Simulation summary

r2SCAN+D4 run on AlOF (aluminium oxyfluoride) (Pmmn, no. 59), orbitals: Al F O finished: calculated excess of a free layer's least direct gap over its band gap = 0.00 eV, depth of a free layer's highest filled level below the vacuum's = 8.23 eV, step in the vacuum level across a free layer = 0.00 eV, calculated excess of a free layer's band gap over the crystal's = 0.21 eV, net moment of a free layer = 0 μB per nm²
r²SCAN run on Li2NiGe (R-3m) finished: volume = 12 Å³/atom
r2SCAN+U run on F5 Fe1 Mn1 (Cc, no. 9) finished: largest atomic moment = 4.10 μB, magnetisation = 0.00 T, lead of parallel spins over the best other order = -73 meV per magnetic atom
r²SCAN run on B4 Co9 U3 W2 (P6/mmm, no. 191) finished: calculated band gap = 0.0 eV
r²SCAN run on MnTiF6 (manganese(II) hexafluorotitanate) (R-3, no. 148) finished: magnetic moment = 0.0 μB/atom
r2SCAN+rVV10 run on Ba3 Ni1 O5 (I4/mcm, no. 140) (remark: the magnetic order is undecided) finished: largest atomic moment = 1.93 μB, magnetisation = 0.31 T, size of the spin polarisation at Fermi level = 100 %, lead of parallel spins over the best other order = 2 meV per magnetic atom
r²SCAN run on C1 Mo1 W1 (P31m, no. 157) finished: formation energy = -0.1 eV/atom
r2SCAN+U+rVV10 run on CrAsO4 (chromium(III) arsenate) (P21/c, no. 14) finished: volume = 9 Å³/atom
GGA-PBE run on H1 Li3 S1 (P63/mmc, no. 194) finished: shear modulus = 28 GPa, Young's modulus = 66 GPa
r²SCAN run on rosiaite-type lead metaantimonate finished: density = 6.85 g/cm³, energy above competing phases = -82 meV/atom, cohesive energy = 4.32 eV/atom
r2SCAN+U run on Rb2FeO3 (Ama2) finished: formation energy = -1.5 eV/atom
PBEsol+DMFT at 600 K with a fixed double counting run on Fe3 Ga2 Os3 (P-4m2, no. 115), double counting: fixed, kelvin: 600 finished: magnetic ions' share of the states at the poorer edge of the gap by DMFT, taken as 0 if there is no gap or a wide band sets it = 0.0 %, mean lasting moment of the Fe atoms by DMFT = 2.1 μB
r2SCAN+U run on Hg2 Ni1 O6 W1 (P312, no. 149) finished: volume = 14 Å³/atom
r²SCAN run on Nb1 Te2 Tl1 (P-3m1, no. 164) finished: density = 8.11 g/cm³, energy above competing phases = 94 meV/atom, cohesive energy = 3.65 eV/atom, states at Fermi level = 0.29 per eV per atom
r²SCAN run on K1 O8 P2 Ta1 (C2/m, no. 12) finished: density = 3.68 g/cm³, energy above competing phases = 21 meV/atom, cohesive energy = 5.84 eV/atom
r²SCAN run on Fe1 Ga1 Nb1 (P-62m, no. 189) finished: density = 8.17 g/cm³, cohesive energy = 4.88 eV/atom, states at Fermi level = 0.488 per eV per atom
r²SCAN run on Cu1 Se1 Tl1 (P4/nmm, no. 129) finished: Debye mean of the sound speeds = 0.64 km/s, highest sound speed in any direction = 2.52 km/s, lowest sound speed in any direction = 0.30 km/s, acoustic impedance of a polycrystal = 16.2 MRayl, least lattice thermal conductivity at 300 K by Cahill's model = 0.23 W/(m K)
r²SCAN run on EuY2O4 (Cmcm) finished: largest atomic moment = 6.62 μB, magnetisation = 0.00 T, lead of parallel spins over the best other order = -5 meV per magnetic atom
HSEsol run on CsLiSe (P4/nmm) finished: volume = 28 Å³/atom
r2SCAN+rVV10 run on PbO·2H2O (Cmc21) finished: formation energy = -1.1 eV/atom
r²SCAN run on B2 Ni3 Pd1 Zn2 (Cm, no. 8), spin polarization neglected finished: shear modulus = 70 GPa, Young's modulus = 188 GPa
PBEsol+DMFT at 600 K, paramagnetic run on Ac1 Ni1 O3 (Pm-3m, no. 221) finished: mass enhancement by DMFT = 2.6, electronic heat capacity coefficient γ by DMFT, per formula unit = 7.9 mJ/(mol K²), largest instantaneous local moment along one axis by DMFT = 1.34 μB, paramagnet's largest lasting local moment along one axis by DMFT = 0.5 μB, paramagnet's gap by DMFT = 0.0 eV
r²SCAN run on MgB2C2 (Pnnm) finished: formation energy = -0.2 eV/atom
HSE06 run on Bi1 Cu1 Ga2 Te2 (I-4m2, no. 119) finished: volume = 29 Å³/atom